DFT results

Within r²SCAN+rVV10, In substituting for Si in GeSiO4 (Cmmm) (1 in 4) (remark: doubtful: it includes the strain energy of another functional's geometry) is found to have a substitution energy E_sub of 6.40 eV. B incorporated on the C sublattice (BC) (site 1 of 3) in Ta5ZrC6 (No. 164) (1 of 24 replaced) was studied in PBEsol, where its substitution energy E_sub equals 0.08 eV. Within PBEsol, Cl incorporated on the O sublattice (ClO) in tetragonal zirconia (1 of 16 replaced) is found to have a substitution energy E_sub of 6.42 eV. Sb incorporated on the Si sublattice (SbSi) (site 1 of 2) in TiSiC2 (No. 156) (1 of 8 replaced) was studied in WC (remark: doubtful: it includes the strain energy of another functional's geometry), where its substitution energy E_sub equals 2.63 eV. Within PBE, In incorporated on the Ti sublattice (InTi) in B2 ZnTi (No. 221) (1 of 16 replaced) is found to have a substitution energy E_sub of 1.01 eV. Within LDA, Bi substituting for S in Ga2SeS (P-6m2) (1 in 8) (remark: doubtful: it includes the strain energy of another functional's geometry) is found to have a substitution energy E_sub of 2.54 eV. S incorporated on the Se sublattice (SSe) (site 3 of 4) in ordered In0.25Ga0.75Se (No. 156) (1 of 16 replaced) was studied in PBE+D3(BJ), where its substitution energy E_sub equals -0.25 eV. Within PBEsol, Bi incorporated on the Pd sublattice (BiPd) in PdAg2O2 (No. 12) (1 of 7 replaced) (remark: doubtful: it includes the strain energy of another functional's geometry) is found to have a substitution energy E_sub of -0.04 eV. Within SevenNet-l3i5 (machine-learned potential), Re incorporated on the Mo sublattice (ReMo) in molybdenite (molybdenum disulfide) (No. 194) (1 of 8 replaced) (remark: doubtful: it includes the strain energy of another functional's geometry) is found to have a substitution energy E_sub of 1.42 eV. Al incorporated on the Si sublattice (AlSi) (site 1 of 2) in 4H-silicon carbide (No. 186) (1 of 16 replaced) was studied in PET-MAD-S 1.6 (machine-learned potential), where its substitution energy E_sub equals 1.14 eV. Within r2SCAN, Sb incorporated on the Ge sublattice (SbGe) (site 6 of 7) in ordered Sn0.125Ge0.875 (No. 160) (1 of 28 replaced) is found to have a substitution energy E_sub of 0.74 eV. Cu substituting for Ir (site 2 of 2) in VIr3 (I4/mmm) (1 in 24) was studied in PET-MAD-S 1.6 (machine-learned potential), where its substitution energy E_sub equals 0.62 eV.